Simulation summary

## triclinic Ta4Mo [P-1]
PBEsol+DMFT results
max. long-lived d moment (PM state): 0.108 μB
max. instantaneous d moment: 1.702 μB
quasiparticle mass enhancement: 1.011

## B2 MnPd [Pm-3m], +2% biaxial strain in the (110) plane
HISS results
remark: not the ground state
density of states within about 0.2 eV of the Fermi energy: 0.309 states/eV per atom
spin polarisation of the electronic states near the Fermi level: -11.65 %
max. atomic spin moment m_s: 4.573 μB
mean in-plane stress σ_∥ (positive = tensile): 2.532 GPa
observed: unstrained MnPd (CuAuI type, P4/mmm): ordered moment 4.4 μB (for Mn, 298 K, neutron diffraction)

## ZnAlAsO [Pca21]
HSE06 results
calculated energy band gap: 1.45 eV

## rhombohedral Ir4P4Te3S [R3]
MACE-MPA-0 (machine-learned potential) results
lowest zone-centre optic mode frequency (negative when imaginary): 99.69 cm⁻¹